Computed values

monoclinic AgAu$_3$In$_4$N$_4$I$_4$ (C2, #5) was studied in PBE+D3(BJ), where its excess enthalpy over a mechanical mixture of I212121 AgInNI and I212121 AuInNI equals -3.338 meV/atom.